DFT results

Task: estimate the SevenNet-l3i5 (machine-learned potential) result for Zn3Hg3CdTe7 (R3m).
Answer: volume per atom 33.6 Å3/atom